Simulation summary

Q: What does rSCAN give for a neutral Na vacancy ($\mathrm{V_{Na}}$) (site 3 of 4) in Na$_{4}$MgSi$_{2}$Se$_{6}$ (C2) (26 atoms per supercell, pure elements as reference) (remark: doubtful: it includes the strain energy of another functional's geometry)?
A: The ΔE$_{f}$ is 3.17 eV.

Q: What does r²SCAN give for a neutral Ni vacancy ($\mathrm{V_{Ni}}$) in NiN$_{2}$S$_{2}$ (C2/m) (35 atoms per supercell, pure elements as reference) (remark: doubtful: it includes the strain energy of another functional's geometry)?
A: The ΔE$_{f}$ is 3.00 eV.